{"compound": "Ag2AuGaF6", "space_group": "C2/m", "method": "r2SCAN", "conduction-band effective mass [m_0]": 0.96}